Compound & Symmetry & Case & Functional & Remark & Result \\
\hline
Mo2SiGe3 & Pm & at 5 GPa & PW91 & - & near-Fermi-level density of states (DOS, window half-width ≈ 0.4 eV) 0.139 states/eV per atom \\
WHf2SiO8 & P3m1 & - & r2SCAN meta-GGA & - & near-Fermi-level density of states (DOS, window half-width ≈ 0.4 eV) 0.368 states/eV per atom \\
W3HfS4Se4 & #187 & - & r2SCAN meta-GGA & - & near-Fermi-level density of states (DOS, window half-width ≈ 0.4 eV) 0.157 states/eV per atom \\
Mn2CoNi & #47 & -2% biaxial strain parallel to (001) & DFT (PBEsol) & - & near-Fermi-level density of states (DOS, window half-width ≈ 0.4 eV) 1.246 states/eV per atom; largest local spin magnetic moment μ_spin 1.927 μB; E_strained − E_unstrained 13.25 meV per atom; mean biaxial stress (tension positive) -10.23 GPa \\
TiNbAlC & #164 & - & LAK & - & near-Fermi-level density of states (DOS, window half-width ≈ 0.4 eV) 0.328 states/eV per atom \\
Sn4S5SeTe2 & #8 & (010) in-plane biaxial strain of +4.5%, no out-of-plane cell relaxation & r2SCAN meta-GGA & doubtful: the average over energy may be far from the value at the Fermi level itself, and can even change the other way & near-Fermi-level density of states (DOS, window half-width ≈ 0.4 eV) 0.148 states/eV per atom \\
Mo5B6 & #65 & - & DFT (PBE) & - & near-Fermi-level density of states (DOS, window half-width ≈ 0.4 eV) 0.412 states/eV per atom \\
BiPd & Cmc21 & +1.6% biaxial strain in the (100) plane, other dimensions held & DFT (PBEsol) & - & near-Fermi-level density of states (DOS, window half-width ≈ 0.4 eV) 0.463 states/eV per atom; E_strained − E_unstrained 6.809 meV per atom; mean biaxial stress (tension positive) 3.213 GPa \\